Calculations on WS3 (Pm-3m) (at 3 GPa) with MACE-MPA-0 (machine-learned potential) (remark: doubtful: it includes the strain energy of another functional's geometry) yield a ΔH relative to P4/nmm of 73.04 meV per atom.